crystal  space group  case  method  CBM depth below vacuum [eV]
Ge3Si2C  I-4m2  (100) surface, 3.7 Å film, hydrogen-capped  LDA  3.67